Computed values

## BaZnO$_2$(0001) on top of ZnO(11-20)
r2SCAN+rVV10 results
work of separation: 1.66 J m⁻²
shortest film–substrate distance: 1.90 angstrom
interface dipole (ID): -0.567 eV

## Al(100) on top of CaCN$_2$(01-12)
r2SCAN+rVV10 results
remark: this method failed a lab check: work of separation
work of separation: 0.499 J m⁻²

## Pd(001) on a LiNbO$_3$(11−20) substrate
r2SCAN+rVV10 results
remark: this method failed a lab check: a work of adhesion's change between two substrates
work of separation: 1.09 J m⁻²
W$_{adh}$ (upper limit 2 × metal surface energy): 1.09 J m⁻²
Young's contact angle: 119 deg

## ZnSe(100) on top of BaO(100)
r2SCAN+rVV10 results
work of separation: 1.11 J m⁻²
shortest film–substrate distance: 1.94 angstrom
interface dipole (ID): 2.61 eV